Vacancy-assisted Ir migration in rhodium silicide (RhSi) [Pnma, #62] (replacing rhodium, paired with a rhodium vacancy, b the shortest and c the longest axis) was studied in optB86b-vdW on r²SCAN geometries (remark: not checked against measurements; activation energies built on it missed their lab check), where its Em along [100] equals 2.85 eV, its in-plane (001) migration barrier, upper bound equals 3.12 eV, its upper bound on the migration barrier for three-dimensional diffusion equals 3.53 eV and its energy of the highest solute–vacancy exchange transition state above the lowest-energy solute–vacancy pair equals 2.85 eV.

Within PBEsol on r²SCAN geometries, Zn_i migration in palladium silicide (Pd2Si) [P-62m, #189] (remark: not checked against measurements; a lower path may be missing) is found to have an Em in the (001) plane of 3.52 eV, an upper bound on the migration barrier for three-dimensional diffusion of 3.63 eV and a dissolution energy of Zn at the rate-limiting saddle point (reference: bulk zinc) of 3.59 eV.

Within PBEsol on r²SCAN geometries, Ir_i migration in titanium monosilicide (TiSi) [Pnma, #62] (lattice constants b < c < a) (remark: not checked against measurements) is found to have an Em along [010] of 1.63 eV, a barrier to long-range 3D migration of 1.66 eV and a dissolution energy of Ir at the rate-limiting saddle point (reference: bulk iridium) of 4.82 eV.

Within PBEsol on r²SCAN geometries, Pd_i migration in titanium carbide (TiC) [Fm-3m, #225] (remark: not checked against measurements) is found to have a barrier to long-range 3D migration of 3.11 eV, a dissolution energy of Pd at the rate-limiting saddle point (reference: bulk palladium) of 9.51 eV, an energy cost of the true interstitial over the most stable form, where it replaces a host atom on its site of 3.02 eV and an activation energy for migration as a true interstitial, with no stop on a host atom's site of 0.46 eV.